C₂H₂N₄O₃ in P2₁/c, #14 by r2SCAN+rVV10 -> mean Bader charge (C) 1.77 e, mean Bader charge (H) 0.56 e, mean Bader charge (O) -0.73 e, mean Bader charge (N) -0.62 e
Er5Si3C in P63/mcm by DFT-r2SCAN -> mean Bader charge (Er) 1.55 e, mean Bader charge (Si) -1.91 e, mean Bader charge (C) -2.03 e
MgIn₈Ga₆ in R3̄, #148 by DFT-r2SCAN -> mean Bader charge (Mg) 1.42 e, mean Bader charge (In) 0.15 e, mean Bader charge (Ga) -0.44 e
Rb₂NaCdF₆ in Fm3̄m, #225 by DFT-r2SCAN -> mean Bader charge (Rb) 0.91 e, mean Bader charge (Na) 0.90 e, mean Bader charge (Cd) 1.63 e, mean Bader charge (F) -0.72 e